Compound, Space group, Theory, Remark, Formation energy [eV per atom]
PtPdTe2Se2, Pc, DFT (r2SCAN), -, -0.26
Co3Fe5, "Im-3m, cubic", DFT (PBEsol), -, -0.03
Al8Ni3Rh, "Pm-3m, cubic", mBEEF, -, -0.57
MgPd8, I4/mmm, r²SCAN+SOC, -, -0.23
Al3As7Ga5Sb, "Pm, monoclinic", MACE-MPA-0+D3(BJ) (machine-learned potential), -, -0.30
As4CrMo, "Cm, monoclinic", DFT (r2SCAN), -, -0.15
Al3Ni2Ru4SiTi2, "I4mm, tetragonal", DFT-LDA, doubtful: it includes the strain energy of another functional's geometry, -0.69
Sc2Pd3Sn2, R3m, r²SCAN+SOC, doubtful: it includes the strain energy of another functional's geometry, -0.90
Cu3Ga2Y, "P6_3/mmc, hexagonal", DFT-LDA, doubtful: it includes the strain energy of another functional's geometry, -0.33
Ag2BeS4Sn, "I-4, tetragonal", hybrid DFT (HSE06), -, -0.54
Ti4FeRu3Al8, P-43m, SCAN, doubtful: it includes the strain energy of another functional's geometry, -0.59
NiPt3W, "C2/c, monoclinic", DFT (r2SCAN), -, -0.24